DFT-HSE06 run on (11-20)-oriented magnesium germanium nitride surface (No. 156), 11.2 Å film finished: E_vac − E_CBM = 3.68 eV
DFT (LDA) run on (110)-oriented rock-salt zirconium nitride surface (No. 225), 9.6 Å film finished: surface energy σ = 3.02 J m⁻²